Calculated properties

According to rev-vdW-DF2, ZrVS2Se2 (space group C2/m) has a formation energy of -1.12 eV per atom. According to sX-LDA, C18H14O2Se2 (space group P-1) (constrained to the C18H14O2S2 lattice) has a calculated band gap of 0.82 eV. According to DFT (LDA), Mg6Si2NF (space group Fm-3m) (+1.6% biaxial strain in the (111) plane) has a volume of 15.3 Å³ per atom. According to rSCAN, Rh3Nb (space group P63/mmc) (remark: doubtful: it includes the strain energy of another functional's geometry) has a formation energy of -0.53 eV per atom. According to MACE-MPA-0 (machine-learned potential), In2CoYb (space group Cmcm) has a formation energy of -0.27 eV per atom. At the PBEsol+SOC level, NiVSrAs2 (space group I-4m2) shows a density of states within about 0.2 eV of the Fermi level of 0.494 states/eV per atom, a largest spin moment on one atom of 1.089 μB and a largest orbital moment on one atom, in size of 0.009 μB. At the hybrid DFT (HSE06) level, PbZrN2 (space group R-3m) shows a lowest optical phonon at the zone centre (negative if imaginary) of -120.2 cm⁻¹. At the PET-OMat-S (machine-learned potential) level, In4Cu4AgCo3 (space group P3m1) (remark: without LO-TO splitting) shows a highest zone-center phonon of 206 cm⁻¹.